DFT results

## CeYNi<sub>4</sub> (F-43m)
r2SCAN results
formation energy: -0.32 eV atom⁻¹

## Pb<sub>2</sub>Sn<sub>3</sub>Te<sub>5</sub> (R3m)
r2SCAN results
formation energy: -0.36 eV atom⁻¹

## FeCo<sub>2</sub>Ga<sub>5</sub> (P4<sub>2</sub>/m)
r2SCAN results
formation energy: -0.12 eV atom⁻¹

## Ti<sub>2</sub>BS (P6<sub>3</sub>/mmc), non-spin-polarized
PBE results
formation energy: -1.10 eV atom⁻¹

## SrOs<sub>2</sub>O<sub>6</sub> (C2/m)
r2SCAN results
formation energy: -1.67 eV atom⁻¹

## Hf<sub>2</sub>Zr<sub>3</sub>GaAl<sub>3</sub> (P6<sub>3</sub>/mcm)
r2SCAN results
formation energy: -0.47 eV atom⁻¹

## Tl3MnBr5 (C2/m)
r²SCAN+U+rVV10 results
formation energy: -1.03 eV atom⁻¹

## Rb<sub>2</sub>KRhF<sub>6</sub> (Fm-3m)
r2SCAN results
formation energy: -2.63 eV atom⁻¹

## LiCu2PS4 (I-42m)
HSE06 results
formation energy: -0.63 eV atom⁻¹

## AlCsS₄Zn₂ (Ima2)
PBE results
formation energy: -1.04 eV atom⁻¹

## PtIBr (Cm)
r²SCAN+rVV10 results
formation energy: -0.16 eV atom⁻¹

## Na<sub>2</sub>MgIn<sub>2</sub>S<sub>5</sub> (R3m)
r2SCAN results
formation energy: -1.19 eV atom⁻¹

## TlPbI3 (Cmcm)
PBE results
formation energy: -0.67 eV atom⁻¹

## LiCo<sub>2</sub>P<sub>3</sub>O<sub>10</sub> (P2<sub>1</sub>/m)
r²SCAN+U results
formation energy: -2.27 eV atom⁻¹

## BiCs₂I₆In (Fm3̄m)
r²SCAN+rVV10 results
formation energy: -1.03 eV atom⁻¹

## TlSe-type InGaSe<sub>2</sub> (I4/mcm)
r2SCAN results
formation energy: -0.59 eV atom⁻¹

## YIrGa (Pnma)
PBE results
formation energy: -0.86 eV atom⁻¹

## Zn<sub>3</sub>(SO<sub>4</sub>)<sub>2</sub>(TeO<sub>3</sub>) (P1)
r2SCAN results
formation energy: -1.45 eV atom⁻¹

## TlAuF<sub>4</sub> (P4/mbm)
r2SCAN results
formation energy: -1.56 eV atom⁻¹

## YHTe (P-6m2)
PBE results
formation energy: -1.17 eV atom⁻¹

## α-BaZn<sub>2</sub>As<sub>2</sub> (Pnma)
r2SCAN results
formation energy: -0.84 eV atom⁻¹

## Sb<sub>2</sub>(SO<sub>4</sub>)<sub>3</sub> (C2)
r²SCAN+rVV10 results
formation energy: -1.36 eV atom⁻¹
experimental value: Sb2(SO4)3 (P21/c): formation enthalpy -2402.5 kJ/mol, or -1.4647 eV/atom (298 K)

## TlF (Fm-3m)
HSEsol results
formation energy: -1.63 eV atom⁻¹
experimental value: formation enthalpy -326 kJ/mol, or -1.69 eV/atom (NaCl type)

## Hg3Mn2S3 (Cm)
r²SCAN+rVV10 results
formation energy: -0.54 eV atom⁻¹